First-principles data

monoclinic InAl2As3 (No. 9), In-site Sn (SnIn), in the growth that favours it most | r2SCAN+rVV10 with HSE06 band edges | ΔHf (EF = E_VBM + Eg/2) 0.28 eV
monoclinic InGaZnO4 (No. 10), In-site W complexed with In-site Hf (WIn–HfIn), an ordered alloy | DFT-HSE06 (remark: Hf_In–W_In(+4) may not be converged; shallow levels aren't counted) | upper limit of the stable charge-state range 4 e
rhombohedral Ba4Mn3ScO12(01-12) surface (No. 166), outermost layer Ba, subsurface 2 O | DFT-r2SCAN | workfunction 5.0 eV
monoclinic Ti2S3(131) surface (No. 12), outermost layer Ti2S3, subsurface Ti2S3 | DFT-r2SCAN | tensile surface stress τ averaged over in-plane directions 1.0 N/m
Ruddlesden–Popper Sr4Ru3O10(001) surface (No. 64), outermost layer 3 O, subsurface Sr4Ru3O4 | DFT-r2SCAN | site-projected magnetic moment of the outermost Ru atoms 1.08 μ_B
trigonal SrLaZn2Si2(0001) surface (No. 164), outermost layer half a plane of Sr, subsurface ZnSi | DFT-r2SCAN | γ_surf 1.1 J/m2
tetragonal Ag2BeGeS4 (No. 82), H interstitial (H(i)), in the growth that favours it most | r2SCAN with HSE06 band edges | formation energy in the +1 charge state with the Fermi level at the valence band maximum 0.28 eV | formation energy in the -1 charge state with the Fermi level at the valence band maximum 3.82 eV
HgCd2Te2Se (Cmc21), Cd vacancy | r2SCAN+rVV10 with HSE06 band edges (remark: further charges may be stable) | zero-phonon line energy E_ZPL for capture of a hole by the defect with charge -1 0.66 eV | relaxation energy E_rel (hole capture, initial charge -1) 0.26 eV | ⟨ħω⟩ (h⁺ capture, initial q = -1) 2 meV | lower bound on the Huang–Rhys factor S for hole capture in charge state -1 108.3 | classical hole capture barrier (q = -1) 0.15 eV | peak emission energy Eem for hole capture at charge -1 (if radiative) 0.39 eV
rhombohedral ScSiSe3 (No. 148), Se-site P (PSe), in the growth that favours it most | r2SCAN+rVV10 with HSE06 band edges | formation energy in the +1 charge state with the Fermi level at the valence band maximum 0.97 eV | formation energy in the 0 charge state with the Fermi level at the valence band maximum 1.73 eV | formation energy in the -1 charge state with the Fermi level at the valence band maximum 2.73 eV
hexagonal RbZnBe3F9 (No. 188), vacant F site (VF), site 12l at 0.08 0.42 0.12 | DFT-HSE06 | E(+/0) - E_VBM 6.42 eV | E_CBM - E(+/0) 2.38 eV | E(0/-) - E_VBM 6.48 eV | E_CBM - E(0/-) 2.32 eV
orthorhombic Ba2Ca3Mg2(010) surface (No. 65), outermost layer Ba, subsurface Mg | DFT-r2SCAN | tensile surface stress τ averaged over in-plane directions 0.0 N/m
rhombohedral MgRh2SnO6(0001) surface (No. 146), outermost layer Rh, subsurface 3 O and Mg, from the bulk band edges | DFT-HSE06 | conduction band minimum below the vacuum level 4.0 eV
β-Ga2O3, Ga-site Zn complexed with O-site S (ZnGa–SO) | DFT-HSE06 | metastable E(4+/3+) - E_VBM 0.46 eV | metastable E_CBM - E(4+/3+) 3.72 eV | metastable E(3+/2+) - E_VBM 2.38 eV | metastable E_CBM - E(3+/2+) 1.80 eV | metastable E(2+/+) - E_VBM 1.09 eV | metastable E_CBM - E(2+/+) 3.10 eV
Cu2O (Pn-3m), N on O's site next to a vacancy of O | DFT-HSE06 | E(0/-) - E_VBM 0.53 eV | E_CBM - E(0/-) 1.50 eV
monoclinic BaCa(CO3)2 (No. 11), O-site N (NO), site 4f at 0.35 0.54 0.11 | r2SCAN with HSE06 band edges | unpaired electron count at charge +1 0.00 | unpaired electron count at charge 0 1 | unpaired electron count at charge -1 0.00
hexagonal LaTaGe3(0001) surface (No. 194), outermost layer LaGe3, subsurface Ta | DFT-r2SCAN | workfunction 3.6 eV
rock-salt AgCl(110) surface, outermost layer AgCl, subsurface AgCl | DFT-r2SCAN | tensile surface stress τ averaged over in-plane directions -0.2 N/m
hexagonal Zr4Al3 (No. 191), neutral vacant Zr site (VZr), site 2e at 0 0 0.24, Zr-rich | DFT-r2SCAN | formation energy before relaxation 3.18 eV
thortveitite (Sc2Si2O7) (C2/m), Zr on Sc's site, in the growth that favours it most | r2SCAN with HSE06 band edges | ΔHf (EF = E_VBM + Eg/2) -0.66 eV
cubic Bi3Al5O12 (No. 230), Al-site Si (SiAl), site 24d at 0.38 0 0.25, in the growth that favours it most | r2SCAN with HSE06 band edges | formation energy in the +1 charge state with the Fermi level at the valence band maximum -1.20 eV | formation energy in the -1 charge state with the Fermi level at the valence band maximum 6.13 eV
La21Mn8C12Bi7 (Fm-3m), (110) surface, ending in 2 Bi over 2 La and 4 La | DFT-r2SCAN | tensile surface stress τ averaged over in-plane directions 0.8 N/m
triclinic AsTeS2(010) surface (No. 1), outermost layer S, subsurface Te, from the bulk band edges | r2SCAN+rVV10 | conduction band minimum below the vacuum level 4.0 eV
trigonal Ca3Cu2Zn2As4(10-11) surface (No. 164), outermost layer Ca (out of CaAs), subsurface Cu, As (out of CaAs) and As | DFT-r2SCAN | surface relaxation Δz of the outer Ca atoms (relative to the slab center, outward positive) -0.38 Å
alpha-Al2O3 (R-3c), Zr on Al's site next to Zr on Al's site | DFT-r2SCAN | E(d = 3.85 Å) − E(nearest pair) for q = +2 (lowest found) 0.24 eV
bixbyite Y2O3, O vacancy migration, q=+2 | CCSD(T) embedded in RPA+ (remark: not checked against measurements) | migration barrier for a second-nearest-neighbor hop of 2.93 Å 1.24 eV
orthorhombic AuAlTe2 (No. 72), Au-site Pm (PmAu) | r2SCAN+rVV10 with HSE06 band edges (remark: further charges may be stable) | zero-phonon line energy E_ZPL for capture of a hole by the defect with charge +1 0.85 eV | relaxation energy E_rel (hole capture, initial charge +1) 0.44 eV | ⟨ħω⟩ (h⁺ capture, initial q = +1) 15 meV | lower bound on the Huang–Rhys factor S for hole capture in charge state +1 30.2 | classical hole capture barrier (q = +1) 0.10 eV | peak emission energy Eem for hole capture at charge +1 (if radiative) 0.42 eV
VO(PO4) (P4/n), F on O's site, site 8g at 0.05 0.73 0.78 | DD-RSH-CAM (remark: further charges may be stable) | E(+/0) - E_VBM 2.02 eV | E_CBM - E(+/0) 2.72 eV
cubic Au3NbTe4 (No. 215), Te self-interstitial (Te(i)) | r2SCAN+rVV10 with HSE06 band edges | zero-phonon line energy E_ZPL for capture of a hole by the defect with charge -1 0.89 eV | relaxation energy E_rel (hole capture, initial charge -1) 0.07 eV | peak emission energy Eem for hole capture at charge -1 (if radiative) 0.82 eV | 300 K emission peak width (FWHM) for capture of a VBM hole by the -1 charge state 0.14 eV
orthorhombic Al2GeO4F2(100) surface (No. 62), outermost layer half a plane of O2F4, subsurface 2 Al | DFT-r2SCAN | computed surface bandgap Eg 3.75 eV
monoclinic ordered ZnTe0.5Se0.5 (No. 8), Zn-site Ni (NiZn), site 2a at 0.24 0 0.75 | r2SCAN+rVV10 with HSE06 band edges | E(0/-) - E_VBM 1.21 eV | E_CBM - E(0/-) 0.90 eV
alpha-CaAlF5, hole trapped by its own lattice distortion | DFT-r2SCAN | polaron stabilization energy 1.73 eV | level energy relative to the VBM (E − E_VBM) 4.28 eV | energy cost of the lattice distortion 2.55 eV
monoclinic CuSiF6·4H2O(010) surface (No. 14), outermost layer H, subsurface H and O, from the bulk band edges | r2SCAN+rVV10 | IP 6.2 eV